Calculated properties

According to rev-vdW-DF2//r2SCAN+rVV10, the reaction O-H* + Hf(MeCp)2Me(OMe) → O-Hf(MeCp)2(OMe)* + CH4 (Hf(MeCp)2Me(OMe) = methoxo(methyl)bis(methylcyclopentadienyl)hafnium) at a full inhibitor layer of acetylacetone (enol) (bound by Hacac + OH* → C5H7O2* + H2O; 3.3 per nm²), less one molecule per cell, on non-crystalline HfO$_{2}$ with 6.7 surface OH groups per square nanometer (1.19 nm² periodic slab model) (remark: not checked against measurements; an unconfirmed saddle; one patch of a glass that a learned potential made) has a ΔE$_{TS}$ (vs. separated reactants) of 1.21 eV, an activation barrier relative to the adsorbed state of 1.96 eV and a TS energy on the inhibited surface relative to that on the uninhibited surface, each at its best site of 1.61 eV.
According to r2SCAN on HSE06 geometries, a V$_\text{Ti}$ center in rutile TiO$_{2}$ (charge 0, spin 1, about C1 symmetry, nucleus: O with 1 O at 1.21 Å, part of the defect and with the most spin) (remark: the state is in doubt) has a quadrupolar coupling constant χ of oxygen-17 of -8.78 MHz and a net unpaired spin inside the atomic Voronoi polyhedron of 1.023 electrons.